First-principles data

compound  symmetry  system  theory  workfunction [eV]
Y4PtS2  Cmcm  (010) surface  r2SCAN  3.1